Computed values

We ran r2SCAN+U on FeIn7V8O28 (space group C2, monoclinic) and found that its volume is 13 Å³/atom.